First-principles data

compound	system	theory	remark	d$_{min}$(O–Al), adsorbate O to surface Al [angstrom]	d$_{min}$(C–Al), adsorbate C to surface Al [angstrom]	length of the longest O-C bond within the adsorbed species [angstrom]	longest intra-adsorbate C-C bond length [angstrom]	length of the longest C-F bond within the adsorbed species [angstrom]
hfac adsorbed on Al-terminated θ-CuAl2(001) precovered with 8.2 F per nm²	1.83 nm² cell, hfac: hexafluoroacetylacetonate	rev-vdW-DF2	the surface itself rearranges; the layer rearranges into a lower form than its reference; an adsorbed state may be short-lived; may include a further rebuilding of the surface	1.81	2.05	1.53	1.53	1.41